Crystal & System & Functional & Remark & Result \\
\hline
adsorbed gold cluster of 3 atoms on clean α-Al2O3(0001) & lowest-energy structure found, unreacted with the surface & rev-vdW-DF2 & the same calculation in r2SCAN+rVV10 missed its lab check; the flat form isn't level & binding energy per atom against isolated adatoms (positive if bound) 1.11 eV; energy to detach one atom as an isolated adatom 1.21 eV; energy per atom relative to the bulk metal 1.25 eV; binding energy per atom against free atoms (positive if bound) 2.12 eV \\
a 2-atom Ru cluster on Si(111), with one H on each top Si atom & lowest form found, including any reaction with the surface & HSE06+D3(BJ)//r²SCAN+rVV10 & the same calculation in r2SCAN+rVV10 missed its lab check; it reacts with the surface, and a lower structure may well be missing & binding energy per atom against isolated adatoms (positive if bound) 0.52 eV; binding energy per atom against free atoms (positive if bound) 4.07 eV \\
zinc cluster containing 2 atoms, supported on tungsten(110) & lowest-energy structure found, unreacted with the surface & r²SCAN+rVV10 & this method missed its lab check & binding energy per atom against isolated adatoms (positive if bound) 0.09 eV; energy to detach one atom as an isolated adatom 0.18 eV; energy per atom relative to the bulk metal -0.37 eV; binding energy per atom against free atoms (positive if bound) 2.05 eV \\
2-atom Al cluster on a single sheet of h-BN & lowest-energy structure found, unreacted with the surface & HSE06+D3(BJ)//r²SCAN+rVV10 & the same calculation in r2SCAN+rVV10 missed its lab check & binding energy per atom against isolated adatoms (positive if bound) 0.75 eV; energy to detach one atom as an isolated adatom 1.51 eV; binding energy per atom against free atoms (positive if bound) 1.18 eV \\
W_4 on clean Ti-terminated TiN(111) & lowest-energy structure found, unreacted with the surface & RPBE & the same calculation in r2SCAN+rVV10 missed its lab check; the program warned about an electronic state; the slab's magnetism may be an artefact & binding energy per atom against isolated adatoms (positive if bound) 1.20 eV; energy to detach one atom as an isolated adatom 1.71 eV; energy per atom relative to the bulk metal 1.37 eV; binding energy per atom against free atoms (positive if bound) 6.29 eV; energy to split into adsorbed clusters of 2 and 2 atoms 1.57 eV \\
a 2-atom Cu cluster on α-cristobalite SiO2(101) with 2.4 OSiMe3 and 2.4 OH per nm² & lowest form found, unreacted with the surface & r²SCAN+rVV10 & this method missed its lab check; an atom lies within the surface; may include a change of the surface itself & binding energy per atom against isolated adatoms (positive if bound) 1.26 eV; energy to detach one atom as an isolated adatom 2.52 eV \\
a 3-atom Pt cluster on bare AlN(10-10) & lowest form found, unreacted with the surface & r²SCAN+rVV10 & this method missed its lab check & binding energy per atom against isolated adatoms (positive if bound) 0.55 eV; energy to detach one atom as an isolated adatom 1.03 eV; energy per atom relative to the bulk metal 1.33 eV; binding energy per atom against free atoms (positive if bound) 4.78 eV \\
a 3-atom Fe cluster on bare monoclinic HfO2(-111) & lowest form found, unreacted with the surface & PBEsol & the same calculation in r2SCAN+rVV10 missed its lab check; rests on an intact structure that is metastable against reacting with the surface & binding energy per atom against isolated adatoms (positive if bound) 1.30 eV; energy to detach one atom as an isolated adatom 2.08 eV \\
cluster of 5 Ag atoms on the clean (100) surface of distorted cubic TaN & lowest-energy structure found, unreacted with the surface & r²SCAN+rVV10 & this method missed its lab check; a larger cell may hold a lower, longer shape; the slab's magnetism may be an artefact; a soft, vacancy-free slab, unlike the real crystal & binding energy per atom against isolated adatoms (positive if bound) 0.44 eV; energy to detach one atom as an isolated adatom 0.62 eV; energy per atom relative to the bulk metal 0.71 eV; binding energy per atom against free atoms (positive if bound) 2.46 eV; energy to split into adsorbed clusters of 3 and 2 atoms 1.03 eV \\
2-atom bismuth nucleus on the surface of monolayer WSe2 & lowest-energy structure found, unreacted with the surface & PBEsol & the same calculation in r2SCAN+rVV10 missed its lab check & binding energy per atom against isolated adatoms (positive if bound) 1.38 eV; energy to detach one atom as an isolated adatom 2.76 eV; binding energy per atom against free atoms (positive if bound) 1.64 eV \\
a 5-atom Ag cluster on Cu(111) & lowest form found, unreacted with the surface & RPBE & the same calculation in r2SCAN+rVV10 missed its lab check & binding energy per atom against isolated adatoms (positive if bound) 0.06 eV; energy to detach one atom as an isolated adatom 0.15 eV; energy per atom relative to the bulk metal 0.11 eV; binding energy per atom against free atoms (positive if bound) 1.90 eV; energy to split into adsorbed clusters of 3 and 2 atoms 0.26 eV \\
a 5-atom Ru cluster on a free monolayer of MoS2, with one top S in 16 missing & lowest form found, unreacted with the surface & rev-vdW-DF2 & the same calculation in r2SCAN+rVV10 missed its lab check; each separated part has a vacancy of its own & binding energy per atom against isolated adatoms (positive if bound) 0.02 eV; energy to split into adsorbed clusters of 3 and 2 atoms 1.07 eV \\
copper cluster containing 2 atoms, supported on tantalum(110) & lowest-energy structure found, unreacted with the surface & RPBE & the same calculation in r2SCAN+rVV10 missed its lab check & binding energy per atom against isolated adatoms (positive if bound) 0.02 eV; energy to detach one atom as an isolated adatom 0.03 eV; energy per atom relative to the bulk metal -0.24 eV; binding energy per atom against free atoms (positive if bound) 3.27 eV \\
gold cluster containing 5 atoms, supported on ruthenium(0001) & lowest-energy structure found, unreacted with the surface & r²SCAN+rVV10 & this method missed its lab check; a larger cell may hold a lower, longer shape; the program warned about an electronic state & binding energy per atom against isolated adatoms (positive if bound) 0.15 eV; energy to detach one atom as an isolated adatom 0.28 eV \\
supported Al_5 cluster on a graphene sheet & lowest-energy structure found, unreacted with the surface & PBEsol & the same calculation in r2SCAN+rVV10 missed its lab check; a larger cell may hold a lower, longer shape & binding energy per atom against isolated adatoms (positive if bound) 0.80 eV; energy to detach one atom as an isolated adatom 1.91 eV; energy per atom relative to the bulk metal 1.74 eV; binding energy per atom against free atoms (positive if bound) 2.06 eV; energy to split into adsorbed clusters of 3 and 2 atoms 2.95 eV \\
Mo2/Mo(110) & lowest-energy structure found, unreacted with the surface & PBEsol & the same calculation in r2SCAN+rVV10 missed its lab check & binding energy per atom against isolated adatoms (positive if bound) 0.23 eV; energy to detach one atom as an isolated adatom 0.47 eV; energy per atom relative to the bulk metal 0.96 eV; binding energy per atom against free atoms (positive if bound) 6.16 eV \\
In_3 on bare β-Mo2N-type tetragonal W2N(001) & lowest-energy structure found, unreacted with the surface & r²SCAN+rVV10 & this method missed its lab check; the program warned about an electronic state; the slab's magnetism may be an artefact; the surface is metastable, as it has a lower form & binding energy per atom against isolated adatoms (positive if bound) 0.01 eV; energy to detach one atom as an isolated adatom 0.26 eV; binding energy per atom against free atoms (positive if bound) 3.52 eV \\